Computed values

Sc₄Ti₃O₁₂ (P1̄) | hybrid DFT (HSE06) | calculated minimum direct band gap 4.53 eV